{"compound": "reduced-density amorphous InGaZnO4 (ρ = 4.75 g cm⁻³)", "system": "Ga atom (bonded to 4 O at 1.83 to 1.88 Å) (the lower in coupling of 2 such), defect-free, quenched sample 3", "method": "r2SCAN meta-GGA", "remark": "such values missed their lab check; a learned potential made the glass", "quadrupole interaction constant C_Q of the ⁷¹Ga nucleus [MHz]": -9.4, "EFG asymmetry parameter η": 0.32}
{"compound": "a-InGaZnO (In:Ga:Zn = 1:2:1)", "system": "Ga atom (bonded to 4 O; to 5 O without the defect; 2.42 Å from the defect) at an O vacancy holding two H (charge +2; as one H on metal and a hydroxyl; the missing O was bonded to 1 Ga and 3 Zn; nearest metals Zn at 1.8 Å, Zn at 1.9 Å, Zn at 2.1 Å, Ga at 2.4 Å and In at 3.4 Å)", "method": "r2SCAN meta-GGA", "remark": "such values missed their lab check; a learned potential made the glass", "quadrupole interaction constant C_Q of the ⁷¹Ga nucleus [MHz]": 28.0, "EFG asymmetry parameter η": 0.17}
{"compound": "a-InGaZnO (In:Ga:Zn = 1:1:2)", "system": "Ga atom (bonded to 4 O; 3.72 Å from the defect) at an O vacancy holding one H (charge -1; as H on metal; the missing O was bonded to 1 In, 1 Ga and 2 Zn; nearest metals Zn at 1.9 Å, Zn at 1.9 Å, In at 2.5 Å, Ga at 2.9 Å and In at 3.4 Å)", "method": "r2SCAN meta-GGA", "remark": "such values missed their lab check; a learned potential made the glass; it may ionize in a larger cell; metals trap two of the electrons, and in HSE06 such forms are almost never as stable as charge +1; includes a lasting rearrangement of the glass", "quadrupole interaction constant C_Q of the ⁷¹Ga nucleus [MHz]": -16.6, "EFG asymmetry parameter η": 0.67}
{"compound": "a-InGaZnO (In:Ga:Zn = 1:3:2)", "system": "Ga atom (bonded to 5 O at 1.83 to 2.08 Å), defect-free, quenched sample 3", "method": "HSE06 on r²SCAN geometries", "remark": "such values missed their lab check; a learned potential made the glass", "quadrupole interaction constant C_Q of the ⁷¹Ga nucleus [MHz]": -25.7}
{"compound": "non-crystalline In-Ga oxide of metal composition In:Ga = 3:1", "system": "Ga atom (bonded to 4 O; 3.97 Å from the defect) at an O vacancy (charge 0; the missing O was bonded to 3 In and 1 Ga; nearest metals Ga at 1.6 Å, In at 1.9 Å, In at 2.4 Å, In at 2.5 Å and In at 3.7 Å)", "method": "r2SCAN meta-GGA", "remark": "such values missed their lab check; a learned potential made the glass", "quadrupole interaction constant C_Q of the ⁷¹Ga nucleus [MHz]": 29.0, "EFG asymmetry parameter η": 0.86}
{"compound": "amorphous In-Ga-Zn oxide (In:Ga:Zn = 1:4:1)", "system": "Ga atom (bonded to 4 O; to 5 O without the defect; 2.12 Å from the defect) at an O vacancy (charge 0; the missing O was bonded to 3 Ga; nearest metals Ga at 1.4 Å, Ga at 1.6 Å, Ga at 2.1 Å, Ga at 2.8 Å and Ga at 3.4 Å)", "method": "LAK on r²SCAN geometries", "remark": "such values missed their lab check; a learned potential made the glass", "quadrupole interaction constant C_Q of the ⁷¹Ga nucleus [MHz]": -22.6}
{"compound": "a-InGaZnO (In:Ga:Zn = 2:1:2)", "system": "Ga atom (bonded to 5 O at 1.82 to 2.25 Å), defect-free, quenched sample 2", "method": "LAK on r²SCAN geometries", "remark": "such values missed their lab check; a learned potential made the glass", "quadrupole interaction constant C_Q of the ⁷¹Ga nucleus [MHz]": -16.5}
{"compound": "a-InGaZnO (In:Ga:Zn = 1:1:4)", "system": "Ga atom (bonded to 5 O; 3.54 Å from the defect) at interstitial H (charge -1; as H on metal; nearest metals Ga at 1.6 Å, In at 2.2 Å, Zn at 2.5 Å, In at 3.4 Å and Ga at 3.5 Å)", "method": "LAK on r²SCAN geometries", "remark": "such values missed their lab check; a learned potential made the glass; usually not the lowest form at this charge; includes a lasting rearrangement of the glass", "quadrupole interaction constant C_Q of the ⁷¹Ga nucleus [MHz]": 15.3}
{"compound": "a-InGaZnO (In:Ga:Zn = 3:1:2)", "system": "Ga atom (bonded to 4 O at 1.82 to 1.87 Å) (the lower in coupling of 2 such), defect-free, quenched sample 5", "method": "r²SCAN with semicore states", "remark": "such values missed their lab check; a learned potential made the glass", "quadrupole interaction constant C_Q of the ⁷¹Ga nucleus [MHz]": -10.0}
{"compound": "Ga2O3 with an amorphous structure", "system": "Ga atom (bonded to 4 O; to 5 O without the defect; 3.53 Å from the defect) at an O vacancy holding one H (charge -1; as H on metal; the missing O was bonded to 3 Ga; nearest metals Ga at 1.5 Å, Ga at 1.7 Å, Ga at 2.2 Å, Ga at 2.9 Å and Ga at 3.4 Å)", "method": "LAK on r²SCAN geometries", "remark": "such values missed their lab check; a learned potential made the glass; metals trap two of the electrons, and in HSE06 such forms are almost never as stable as charge +1; includes a lasting rearrangement of the glass", "quadrupole interaction constant C_Q of the ⁷¹Ga nucleus [MHz]": -11.2}
{"compound": "non-crystalline In-Ga oxide of metal composition In:Ga = 1:1", "system": "Ga atom (bonded to 4 O; 2.41 Å from the defect) at interstitial H (charge -1; as a hydroxyl; nearest metals Ga at 2.4 Å, In at 2.6 Å, Ga at 2.9 Å, Ga at 3.0 Å and Ga at 3.1 Å)", "method": "HSE06 on r²SCAN geometries", "remark": "such values missed their lab check; a learned potential made the glass; metals trap two of the electrons, and in HSE06 such forms are almost never as stable as charge +1; includes a lasting rearrangement of the glass", "quadrupole interaction constant C_Q of the ⁷¹Ga nucleus [MHz]": 31.0}
{"compound": "non-crystalline In-Ga oxide of metal composition In:Ga = 2:1", "system": "Ga atom (bonded to 5 O at 1.86 to 2.30 Å), defect-free, quenched sample 1", "method": "r2SCAN meta-GGA", "remark": "such values missed their lab check; a learned potential made the glass", "quadrupole interaction constant C_Q of the ⁷¹Ga nucleus [MHz]": -22.1, "EFG asymmetry parameter η": 0.20}
{"compound": "a-InGaZnO (In:Ga:Zn = 2:1:1)", "system": "Ga atom (bonded to 4 O at 1.76 to 1.88 Å), defect-free, quenched sample 7", "method": "HSE06 on r²SCAN geometries", "remark": "such values missed their lab check; a learned potential made the glass", "quadrupole interaction constant C_Q of the ⁷¹Ga nucleus [MHz]": -23.9}
{"compound": "non-crystalline In-Ga oxide of metal composition In:Ga = 1:5", "system": "Ga atom (bonded to 5 O; 3.75 Å from the defect) at interstitial H (charge -1; as a hydroxyl; nearest metals Ga at 2.5 Å, Ga at 2.5 Å, Ga at 2.7 Å, Ga at 3.0 Å and Ga at 3.1 Å)", "method": "HSE06 on r²SCAN geometries", "remark": "such values missed their lab check; a learned potential made the glass; metals trap two of the electrons, and in HSE06 such forms are almost never as stable as charge +1; includes a lasting rearrangement of the glass", "quadrupole interaction constant C_Q of the ⁷¹Ga nucleus [MHz]": -8.6}
{"compound": "a-InGaZnO (In:Ga:Zn = 1:3:6)", "system": "Ga atom (bonded to 5 O; 3.13 Å from the defect) at interstitial H (charge +1; as a hydroxyl; nearest metals Zn at 2.5 Å, Zn at 2.5 Å, Zn at 2.5 Å, In at 2.6 Å and Zn at 3.1 Å)", "method": "LAK on r²SCAN geometries", "remark": "such values missed their lab check; a learned potential made the glass", "quadrupole interaction constant C_Q of the ⁷¹Ga nucleus [MHz]": -20.0}
{"compound": "a-InGaZnO (In:Ga:Zn = 3:2:1)", "system": "Ga atom (bonded to 5 O at 1.88 to 2.16 Å), defect-free, quenched sample 1", "method": "HSE06 on r²SCAN geometries", "remark": "such values missed their lab check; a learned potential made the glass", "quadrupole interaction constant C_Q of the ⁷¹Ga nucleus [MHz]": -15.2}
{"compound": "a-InGaZnO (In:Ga:Zn = 5:1:3)", "system": "Ga atom (bonded to 4 O; 3.66 Å from the defect) at interstitial H (charge +1; as a hydroxyl; nearest metals Zn at 2.3 Å, In at 2.6 Å, In at 2.7 Å, In at 2.7 Å and Zn at 3.0 Å)", "method": "LAK on r²SCAN geometries", "remark": "such values missed their lab check; a learned potential made the glass", "quadrupole interaction constant C_Q of the ⁷¹Ga nucleus [MHz]": 21.7}
{"compound": "non-crystalline In-Ga oxide of metal composition In:Ga = 1:2", "system": "Ga atom (bonded to 4 O at 1.81 to 1.95 Å), defect-free, quenched sample 2", "method": "LAK on r²SCAN geometries", "remark": "such values missed their lab check; a learned potential made the glass", "quadrupole interaction constant C_Q of the ⁷¹Ga nucleus [MHz]": 21.3}
{"compound": "a-InGaZnO (In:Ga:Zn = 4:2:3)", "system": "Ga atom (bonded to 4 O; 2.91 Å from the defect) at an O vacancy holding one H (charge +1; as H on metal; the missing O was bonded to 1 In, 1 Ga and 2 Zn; nearest metals Zn at 1.8 Å, Zn at 2.1 Å, In at 2.5 Å, Ga at 2.9 Å and Zn at 3.4 Å)", "method": "r2SCAN meta-GGA", "remark": "such values missed their lab check; a learned potential made the glass", "quadrupole interaction constant C_Q of the ⁷¹Ga nucleus [MHz]": 19.4, "EFG asymmetry parameter η": 0.55}
{"compound": "a-InGaZnO (In:Ga:Zn = 2:2:1)", "system": "Ga atom (bonded to 4 O; 2.77 Å from the defect) at interstitial H (charge +1; as a hydroxyl; nearest metals Zn at 2.5 Å, Zn at 2.7 Å, Ga at 2.8 Å, In at 2.8 Å and In at 2.9 Å)", "method": "LAK on r²SCAN geometries", "remark": "such values missed their lab check; a learned potential made the glass", "quadrupole interaction constant C_Q of the ⁷¹Ga nucleus [MHz]": 17.9}